Simulation summary

Formula & Symmetry & Theory & Density of electronic states g(E) within roughly 0.4 eV on either side of the Fermi level [states/eV per atom] \\
\hline
Zr3CoSi2 & Pnma & r2SCAN+rVV10 & 0.647 \\